Calculated properties

formula, symmetry, method, hole mass (harmonic mean over directions) [m_e]
GeBi2Te4, "R3m, no. 160", r2SCAN+rVV10, 0.649